DFT-HSE06 gives RbGaF4 (P4/mbm, No. 127) a calculated band gap of 8.03 eV.